crystal  case  functional  remark  stable charge state at the VBM of amorphous In$_{2}$O$_{3}$ [e]  q at E$_{F}$ = E$_{CBM}$ of amorphous In$_{2}$O$_{3}$ [e]
Hf_In near the a-HfO$_{2}$/a-In$_{2}$O$_{3}$ interface  z = 3.0 Å into amorphous In$_{2}$O$_{3}$, with z = 0 at interface 1  TASK  one site in one model; shallow levels aren't counted; includes a wider rearrangement of the stack  3  1